Computed values

Compound & Symmetry & System & Theory & Result \\
\hline
orthorhombic W2TeO9 & Cmmm & uniaxial strain ∥ [100]: -2.4% & PBE & longest Te bond length in the first coordination shell 1.922 Å; average lateral strain 0.339 % \\
cubic SiGe & F-43m & in the SiSn lattice & r2SCAN & Voigt–Reuss–Hill shear modulus 41.34 GPa; isotropic Young's modulus in the Voigt–Reuss–Hill (VRH) scheme 73.39 GPa; single-crystal elastic constant C11 70.94 GPa; single-crystal elastic constant C12 -5.51 GPa; single-crystal elastic constant C44 43.56 GPa; VRH Poisson's ratio -0.112 \\
NbReS2Se2 & P-6m2 & - & LDA+SOC & mean density of states in a window of roughly ±0.2 eV centred on EF 0.759 states/eV per atom \\
tetragonal ZnCdTe2 & P-4m2 & uniaxial strain ∥ [001]: +1.6% & PBEsol & me* 0.07 mₑ \\
Zr3GeSn2 & Cm & - & LAK & theoretical band gap Eg 0.00 eV \\
monoclinic Si2CO6 & C2 & uniaxial strain ∥ [010]: +2% & PBE & a 7.652 Å; b lattice parameter 4.977 Å; c-axis lattice parameter 5.102 Å; mass per unit volume 2.807 g/cm^3; avg. NN distance rNN 1.496 Å; smallest first-neighbour distance of oxygen 1.397 Å \\
cubic NbCrPbSrO6 & F-43m & biaxial ε∥ = -1.5%, (001) plane & PBE & volume per atom 12.4 A^3/atom \\
fluorite-type Ga2Pt & Fm-3m & biaxial ε∥ = +1.6%, (001) plane & LDA & mean density of states in a window of roughly ±0.2 eV centred on EF 0.383 states/eV per atom; ⟨vF⟩ 10.45 10⁵ m/s; E_strain 2.245 meV per atom; average in-plane stress (tensile positive) 1.543 GPa \\
Al4GeSiS10 & Pmn21 & -0.8% biaxial strain in the (001) plane & PBE & me* 0.46 mₑ \\
monoclinic Se2SiO6 & P21/c & - & HSE06@PBE & theoretical minimum vertical band gap 6.048 eV \\
rhombohedral La2CH & R-3m & - & SevenNet-l3i5 (machine-learned potential) & B0 54 GPa \\
hexagonal WSiC2 & P63mc & in the TiSiC2 lattice & PBE & frequency of the lowest Γ-point optical mode (negative values denote imaginary frequencies) 57.81 cm⁻¹ \\